Computed values

LDA predicts that Ag2PbPAs [#99] (remark: doubtful) has a density of states within about 0.2 eV of the Fermi level of 0.420 states/eV per atom.